Calculations on a (100)-oriented surface of tetragonal gallium monoarsenide (P4_2/mnm) (13.8 Å thick film) with SCAN+rVV10 yield a calculated band gap of 1.07 eV. When bulk GaAs (zincblende, F-43m) is measured, the band gap is 1.42 eV (298 K).

Calculations on a (100)-oriented surface of tetragonal Al4RhY2Ge2 (I4/mmm) (6.2 Å thick film) with DFT-HSE06 yield a calculated band gap of 0.00 eV.

Calculations on a (100)-oriented surface of tetragonal FePdOTe (P4/nmm) (5.8 Å thick film) with DFT-HSE06 yield a calculated band gap of 0.00 eV.

With DFT-HSE06, we obtain for a (100) surface slab of ZnPt2Rh (~8 Å thick ({110} of the parent tetragonal lattice)) a calculated band gap of 0.00 eV.

Calculations on a (101)-oriented surface of tetragonal Sr4Ba3 (I4/mmm) (14.2 Å thick film) with DFT-HSE06 yield a calculated band gap of 0.00 eV.

With DFT-PBEsol, we obtain for a (100)-oriented surface of tetragonal Pt2PuSi2 (P4/nmm) (4.2 Å thick film) (remark: not the ground state) a calculated band gap of 0.00 eV.

With DFT-HSE06, we obtain for tetragonal AgWZr (P4/nmm) a calculated band gap of 0.00 eV.

Calculations on a (11-20)-oriented surface of hexagonal IrB3 (P6_3/mmc) (7.3 Å thick film) with DFT-HSE06 yield a calculated band gap of 0.00 eV.

With DFT-HSE06, we obtain for a (101) film of RhAu4 (about 10 Å thick ({531} on the underlying cubic axes), with Pt for the outermost Au) a calculated band gap of 0.00 eV.

With DFT-PBEsol, we obtain for Ca3Bi3As2PS3 (Cm) a calculated band gap of 0.94 eV.

With r2SCAN+SOC, we obtain for a (010)-oriented surface of orthorhombic CuGe2As3 (Imm2) (11.8 Å thick film) a calculated band gap of 0.00 eV.

With DFT-HSE06, we obtain for a (001) film of Au3Ga2Al (about 10 Å thick ({001} on the underlying tetragonal axes), with Cu for the outermost Au) a calculated band gap of 0.00 eV.

Calculations on a (101)-oriented surface of low cristobalite (silicon(IV) oxide) (4.1 Å thick film) with GW (G0W0 from r2SCAN) (remark: doubtful) yield a calculated band gap of 10.04 eV. Measurements on bulk SiO2 (hexagonal, P3121) find a band gap of 8.9 eV (direct).

Calculations on tetragonal Ag2SrTe2 (I4/mmm) with r2SCAN+D3(BJ) yield a calculated band gap of 1.01 eV.

Calculations on a (010)-oriented surface of monoclinic Au2NiLa2 (C2/m) (6.0 Å thick film) with AM05 yield a calculated band gap of 0.00 eV.

With DFT-PBEsol, we obtain for trigonal InCuAg4 (P3m1) a calculated band gap of 0.00 eV.

With TASK, we obtain for the (001) surface of K3WS4 (I-43m) (19.0 Å film) a calculated band gap of 0.00 eV.

With DFT-PBEsol, we obtain for tetragonal Pd3Mn2 (I4/mmm) (remark: not the ground state) a calculated band gap of 0.00 eV.

Calculations on laurionite-type BaHOCl with r2SCAN+rVV10 yield a calculated band gap of 5.62 eV.

With DFT-PBEsol, we obtain for the (11-20) surface of K3Na3Bi2 (P3m1) (8.4 Å film) a calculated band gap of 0.00 eV.

Calculations on the (10-10) surface of FeCo3Pd2 (P-3m1) (4.5 Å film) with HSEsol yield a calculated band gap of 0.00 eV.

Calculations on tetragonal SnInAu2Ba (P4/nmm) with DFT-HSE06 yield a calculated band gap of 0.00 eV.

Calculations on a (10-11)-oriented surface of rhombohedral Zn2Cu2PdTi2 (R-3m) (10.8 Å thick film) with DFT-HSE06 yield a calculated band gap of 0.00 eV.

With DFT-HSE06, we obtain for a (001)-oriented surface of orthorhombic IrBaAs2 (Cmcm) (4.5 Å thick film) a calculated band gap of 0.00 eV.